Simulation summary

When monoclinic Au2Ag8In (C2/m) is calculated with DFT-HSE06 (remark: doubtful: it includes the strain energy of another functional's geometry), the energy of formation is -0.06 eV/atom. We ran MS1 on orthorhombic Ni2SnSb (Pmmn) (remark: doubtful: it includes the strain energy of another functional's geometry) and found that its energy of formation is -0.34 eV/atom. When hexagonal Mg6In2Ga (P-62m) is calculated with LAK (remark: doubtful), the density of states within about 0.4 eV of the Fermi level is 0.290 states/eV per atom. We ran MS-B86bl on V2Pt3 (I4/mmm) and found that its density of states within about 0.4 eV of the Fermi level is 0.749 states/eV per atom. We ran DFT (LDA) on a neutral tin vacancy (site 1 of 5) in monoclinic Sn7Ge2Si7 (P2) (supercell size: 32 atoms, reference: pure elements) (remark: doubtful: a label or description may not fit the structure that was computed) and found that its defect formation energy is 2.04 eV. When Ge substituting for In in a sheet of InSbO3 (1 in 6) is calculated with DFT-HSE06, the ionization energy is 3.32 eV. When tetragonal SrCoSi (P4/nmm) is calculated with DFT-r2SCAN, the lattice constant a is 3.892 Å, the lattice constant c is 9.063 Å, the density is 4.224 g/cm³, the mean distance to the nearest neighbour is 2.556 Å and the shortest distance between two atoms is 2.244 Å. We ran DFT-PBEsol on Ba2TiRuO6 (I4/mmm) and found that its density of states within about 0.4 eV of the Fermi level is 0.307 states/eV per atom, its spin polarisation near the Fermi level is -39.45 % and its largest spin moment on one atom is 1.140 μB. We ran HSE12s on orthorhombic Pb2CdSSe2 (Imm2) and found that its theoretical smallest direct gap is 1.598 eV. When Ta substituting for Ti in TiAl7 (P2/m) (1 in 4) is calculated with SCAN+rVV10, the density of states within about 0.4 eV of the Fermi level is 0.441 states/eV per atom. When a copper-on-lead substitution in rhombohedral La2PbTiO6 (R3) (sublattice concentration 1/4) is calculated with DFT-r2SCAN (remark: doubtful: the run may have ended in a false, metastable or unconverged electronic or spin state), the substitution energy is 1.16 eV. We ran DFT-PBEsol on the neutral helium interstitial in rhombohedral Hf6InN (R-3) (supercell size: 32 atoms, reference: pure elements) and found that its defect formation energy is 2.79 eV. We ran HISS on rhombohedral Zn3V2O8 (R-3m) and found that its volume is 11.0 Å³/atom. We ran DSH on a tellurium-on-aluminum substitution in Rh2O3(II)-type Al2O3 (12.5% Te-doped) (remark: doubtful) and found that its theoretical widest gap near the Fermi level is 2.546 eV. In experiments on undoped Al2O3 (phase not stated), the band gap is 8.8 eV (approximate). We ran rev-vdW-DF2 on a tellurium-on-antimony substitution (site 2 of 5) in monoclinic BeSb2 (C2/c) (sublattice concentration 1/32) (remark: doubtful: it includes the strain energy of another functional's geometry) and found that its substitution energy is 0.13 eV. We ran r²SCAN+rVV10 on Ni substituting for Zn (site 2 of 2) in MgRh4Zn2Ge (P4/mmm) (1 in 8) and found that its density of states within about 0.4 eV of the Fermi level is 0.369 states/eV per atom, its spin polarisation near the Fermi level is -11.95 %, its net spin moment of the cell is 1.822 μB and its largest spin moment on one atom is 1.081 μB.